DFT results

According to HSE06 on r2SCAN geometries, a Zn atom (bonded to 5 O; 3.09 Å from the defect) at an O vacancy holding one H (charge -1; as H on metal; the missing O was bonded to 1 In, 2 Ga and 1 Zn; nearest metals Zn at 1.6 Å, Ga at 2.0 Å, Ga at 2.1 Å, In at 2.5 Å and Ga at 2.9 Å) in amorphous In-Ga-Zn oxide (In:Ga:Zn = 2:3:1) (remark: such values missed their lab check; a learned potential made the glass; it may ionize in a larger cell; metals trap two of the electrons, and in HSE06 such forms are almost never as stable as charge +1) has a quadrupole coupling C_Q of ⁶⁷Zn of 22.4 MHz. At the r²SCAN level, a Zn atom (with a share of the trapped electrons; neighbours O at 1.89, 1.94 and 2.10 Å; nearest metal Zn at 2.44 Å; 2.51 Å from the defect) at interstitial H (charge -1; as a hydroxyl; nearest metals Zn at 2.5 Å, Ga at 2.7 Å, Zn at 2.7 Å, In at 2.9 Å and In at 2.9 Å) in amorphous In-Ga-Zn-O (In:Ga:Zn = 2:1:3) (remark: such values missed their lab check; a learned potential made the glass; it may ionize in a larger cell; metals trap two of the electrons, and in HSE06 such forms are almost never as stable as charge +1; includes a lasting rearrangement of the glass) shows a quadrupole coupling C_Q of ⁶⁷Zn of 21.6 MHz and a field-gradient asymmetry η of 0.40. At the HSE06 on r2SCAN geometries level, a Zn atom (neighbours O at 1.83, 1.93 and 2.02 Å; nearest metal In at 3.19 Å; 2.32 Å from the defect) at an O vacancy (charge +2; the missing O was bonded to 2 In and 2 Zn; nearest metals Zn at 2.3 Å, In at 2.3 Å, In at 2.3 Å, Zn at 2.8 Å and Zn at 3.2 Å) in amorphous In-Ga-Zn oxide (In:Ga:Zn = 1:1:2) (remark: such values missed their lab check; a learned potential made the glass) shows a quadrupole coupling C_Q of ⁶⁷Zn of 51.1 MHz and a field-gradient asymmetry η of 0.79. According to r²SCAN, a Zn atom (bonded to 4 O; 3.82 Å from the defect) at interstitial H (charge -1; as a hydroxyl; nearest metals Zn at 2.4 Å, Zn at 2.4 Å, Ga at 2.5 Å, Zn at 2.9 Å and Zn at 3.1 Å) in amorphous Ga-Zn oxide (Ga:Zn = 1:2) (remark: such values missed their lab check; a learned potential made the glass; metals trap two of the electrons, and in HSE06 such forms are almost never as stable as charge +1; includes a lasting rearrangement of the glass; the sign means little, as η is near 1) has a quadrupole coupling C_Q of ⁶⁷Zn of 16.8 MHz and a field-gradient asymmetry η of 0.97. At the HSE06 on r2SCAN geometries level, a Zn atom (bonded to 4 O; 3.57 Å from the defect) at an O vacancy holding one H (charge +1; as H on metal; the missing O was bonded to 1 In and 3 Zn; nearest metals Zn at 1.7 Å, In at 1.9 Å, Zn at 2.2 Å, Zn at 2.7 Å and In at 3.3 Å) in amorphous ternary oxide containing indium and zinc in a mole ratio of 1 to 2 (remark: such values missed their lab check; a learned potential made the glass) shows a quadrupole coupling C_Q of ⁶⁷Zn of -19.3 MHz. According to LAK on r2SCAN geometries, a Zn atom (bonded to 3 O; to 4 O without the defect; 1.92 Å from the defect) at an O vacancy (charge 0; the missing O was bonded to 1 Ga and 3 Zn; nearest metals Zn at 1.7 Å, Zn at 1.7 Å, Zn at 1.9 Å, Ga at 2.1 Å and Ga at 3.3 Å) in amorphous In-Ga-Zn-O (In:Ga:Zn = 1:3:6) (remark: such values missed their lab check; a learned potential made the glass) has a quadrupole coupling C_Q of ⁶⁷Zn of 17.4 MHz. According to r²SCAN, a Zn atom (neighbours O at 1.95, 1.99 and 2.07 Å; H at 1.62 Å; nearest metal Zn at 2.74 Å; 1.62 Å from the defect) at an O vacancy with one H 3.2 Å away (charge -1; as H on metal; the missing O was bonded to 4 Zn; the metals nearest to the vacant site are Zn at 1.5 Å, Zn at 1.6 Å, Zn at 2.0 Å, Zn at 2.7 Å and Zn at 3.2 Å) in amorphous ternary oxide containing indium and zinc in a mole ratio of 1 to 3 (remark: such values missed their lab check; a learned potential made the glass; it may ionize in a larger cell; metals trap two of the electrons, and in HSE06 such forms are almost never as stable as charge +1; the sign means little, as η is near 1) has a quadrupole coupling C_Q of ⁶⁷Zn of 11.7 MHz and a field-gradient asymmetry η of 0.92. At the LAK on r2SCAN geometries level, a Zn atom (neighbours O at 1.95, 1.98, 2.00 and 2.07 Å; nearest metal Zn at 2.68 Å; 2.52 Å from the defect) at interstitial H (charge +1; as a hydroxyl; nearest metals Zn at 2.5 Å, Zn at 2.6 Å, Zn at 2.6 Å, In at 2.6 Å and In at 2.8 Å) in amorphous ternary oxide containing indium and zinc in a mole ratio of 1 to 1 (remark: such values missed their lab check; a learned potential made the glass) shows a quadrupole coupling C_Q of ⁶⁷Zn of 25.8 MHz and a field-gradient asymmetry η of 0.79. At the HSE06 on r2SCAN geometries level, a Zn atom (neighbours O at 1.95, 1.98, 1.99 and 2.09 Å; nearest metal Zn at 2.81 Å; 2.42 Å from the defect) at interstitial H (charge +1; as a hydroxyl; nearest metals Zn at 2.4 Å, Zn at 2.5 Å, Zn at 2.5 Å, Zn at 2.6 Å and Zn at 2.6 Å) in amorphous ternary oxide containing gallium and zinc in a mole ratio of 1 to 5 (remark: such values missed their lab check; a learned potential made the glass) shows a quadrupole coupling C_Q of ⁶⁷Zn of 23.6 MHz and a field-gradient asymmetry η of 0.55. According to HSE06 on r2SCAN geometries, a Zn atom (bonded to 3 O; 3.36 Å from the defect) at an O vacancy holding one H (charge -1; as H on metal; the missing O was bonded to 2 In and 2 Zn; nearest metals Zn at 1.7 Å, In at 2.2 Å, Zn at 2.3 Å, In at 2.6 Å and Zn at 3.7 Å) in amorphous In-Ga-Zn-O (In:Ga:Zn = 3:1:1) (remark: such values missed their lab check; a learned potential made the glass; it may ionize in a larger cell; metals trap two of the electrons, and in HSE06 such forms are almost never as stable as charge +1) has a quadrupole coupling C_Q of ⁶⁷Zn of 46.4 MHz. According to LAK on r2SCAN geometries, a Zn atom (bonded to 5 O; 3.32 Å from the defect) at interstitial H (charge -1; as H on metal; nearest metals Zn at 1.7 Å, In at 1.9 Å, Zn at 2.2 Å, Zn at 3.3 Å and Zn at 3.3 Å) in amorphous In-Ga-Zn-O (In:Ga:Zn = 5:1:6) (remark: such values missed their lab check; a learned potential made the glass; usually not the lowest form at this charge) has a quadrupole coupling C_Q of ⁶⁷Zn of -25.5 MHz. According to r²SCAN, a Zn atom (bonded to 4 O; 3.70 Å from the defect) at an O vacancy holding one H (charge -1; as H on metal; the missing O was bonded to 4 In; nearest metals In at 1.7 Å, In at 2.4 Å, In at 2.5 Å, In at 2.5 Å and Zn at 2.8 Å) in amorphous ternary oxide containing indium and zinc in a mole ratio of 2 to 1 (remark: such values missed their lab check; a learned potential made the glass; it may ionize in a larger cell; metals trap two of the electrons, and in HSE06 such forms are almost never as stable as charge +1; includes a lasting rearrangement of the glass) has a quadrupole coupling C_Q of ⁶⁷Zn of -14.0 MHz and a field-gradient asymmetry η of 0.79. At the r²SCAN level, a Zn atom (bonded to 4 O; 3.01 Å from the defect) at interstitial H (charge -1; as a hydroxyl; nearest metals Zn at 2.4 Å, Zn at 2.4 Å, Zn at 2.6 Å, Zn at 2.8 Å and In at 2.9 Å) in amorphous ternary oxide containing indium and zinc in a mole ratio of 1 to 5 (remark: such values missed their lab check; a learned potential made the glass; it may ionize in a larger cell; metals trap two of the electrons, and in HSE06 such forms are almost never as stable as charge +1) shows a quadrupole coupling C_Q of ⁶⁷Zn of -22.1 MHz and a field-gradient asymmetry η of 0.88. According to HSE06 on r2SCAN geometries, a Zn atom (bonded to 4 O; 3.48 Å from the defect) at an O vacancy (charge 0; the missing O was bonded to 1 In and 2 Zn; nearest metals Zn at 1.6 Å, Zn at 1.7 Å, In at 1.8 Å, Zn at 2.8 Å and In at 3.0 Å) in amorphous In-Ga-Zn-O (In:Ga:Zn = 1:1:4) (remark: such values missed their lab check; a learned potential made the glass) has a quadrupole coupling C_Q of ⁶⁷Zn of 15.2 MHz. According to HSE06 on r2SCAN geometries, a Zn atom (bonded to 5 O at 1.99 to 2.20 Å) in amorphous In-Ga-Zn-O (In:Ga:Zn = 5:1:3) (defect-free, quenched sample 5) (remark: such values missed their lab check; a learned potential made the glass; the sign means little, as η is near 1) has a quadrupole coupling C_Q of ⁶⁷Zn of -18.1 MHz. According to HSE06 on r2SCAN geometries, a Zn atom (bonded to 4 O; 3.11 Å from the defect) at an O vacancy holding two H (charge +2; as one H on metal and a hydroxyl; the missing O was bonded to 1 In, 1 Ga and 1 Zn; nearest metals Ga at 1.7 Å, In at 2.3 Å, Zn at 2.4 Å, In at 3.3 Å and Zn at 3.4 Å) in amorphous In-Ga-Zn-O (In:Ga:Zn = 2:1:2) (remark: such values missed their lab check; a learned potential made the glass) has a quadrupole coupling C_Q of ⁶⁷Zn of 21.7 MHz. At the r²SCAN level, a Zn atom (bonded to 4 O at 1.94 to 2.04 Å) in amorphous Ga-Zn oxide (Ga:Zn = 2:1) (defect-free, quenched sample 4) (remark: such values missed their lab check; a learned potential made the glass) shows a quadrupole coupling C_Q of ⁶⁷Zn of -16.9 MHz and a field-gradient asymmetry η of 0.59. At the LAK on r2SCAN geometries level, a Zn atom (bonded to 5 O and 1 H; to 5 O without the defect; 1.82 Å from the defect) at interstitial H (charge -1; as H on metal; nearest metals Zn at 1.7 Å, Zn at 1.8 Å, Ga at 3.1 Å, Zn at 3.1 Å and Ga at 3.2 Å) in amorphous In-Ga-Zn-O (In:Ga:Zn = 3:2:1) (remark: such values missed their lab check; a learned potential made the glass; usually not the lowest form at this charge) shows a quadrupole coupling C_Q of ⁶⁷Zn of 5.3 MHz. At the r²SCAN level, a Zn atom (bonded to 4 O at 1.91 to 2.02 Å) in amorphous Ga-Zn oxide (Ga:Zn = 5:1) (defect-free, quenched sample 5) (remark: such values missed their lab check; a learned potential made the glass) shows a quadrupole coupling C_Q of ⁶⁷Zn of 19.3 MHz and a field-gradient asymmetry η of 0.12. According to r²SCAN, a Zn atom (with a share of the trapped electrons; neighbours O at 1.99, 2.00 and 2.02 Å; nearest metal Ga at 2.44 Å; 1.86 Å from the defect) at an O vacancy with one H 3.4 Å away (charge -1; as H on metal; the missing O was bonded to 3 In and 1 Ga; the metals nearest to the vacant site are Ga at 1.5 Å, Zn at 1.9 Å, Ga at 2.2 Å, Zn at 3.2 Å and Ga at 3.3 Å) in amorphous InGaZnO4 (remark: such values missed their lab check; a learned potential made the glass; metals trap two of the electrons, and in HSE06 such forms are almost never as stable as charge +1) has a quadrupole coupling C_Q of ⁶⁷Zn of -18.1 MHz and a field-gradient asymmetry η of 0.48. According to LAK on r2SCAN geometries, a Zn atom (bonded to 5 O; 3.04 Å from the defect) at an O vacancy holding one H (charge +1; as H on metal; the missing O was bonded to 1 In, 1 Ga and 1 Zn; nearest metals Ga at 1.8 Å, Zn at 2.3 Å, In at 2.6 Å, Ga at 3.2 Å and Zn at 3.3 Å) in amorphous In-Ga-Zn oxide (In:Ga:Zn = 1:2:1) (remark: such values missed their lab check; a learned potential made the glass) has a quadrupole coupling C_Q of ⁶⁷Zn of 21.9 MHz. At the r²SCAN level, a Zn atom (bonded to 4 O; 2.55 Å from the defect) at interstitial H (charge +1; as a hydroxyl; nearest metals Zn at 2.3 Å, Zn at 2.3 Å, Ga at 2.4 Å, Zn at 2.5 Å and Ga at 3.0 Å) in amorphous ternary oxide containing gallium and zinc in a mole ratio of 1 to 1 (remark: such values missed their lab check; a learned potential made the glass; the sign means little, as η is near 1) shows a quadrupole coupling C_Q of ⁶⁷Zn of 18.2 MHz and a field-gradient asymmetry η of 0.92. At the r²SCAN level, a Zn atom (bonded to 4 O at 1.92 to 2.05 Å) in amorphous ternary oxide containing indium and zinc in a mole ratio of 5 to 1 (defect-free, quenched sample 4) (remark: such values missed their lab check; a learned potential made the glass) shows a quadrupole coupling C_Q of ⁶⁷Zn of 17.3 MHz and a field-gradient asymmetry η of 0.48.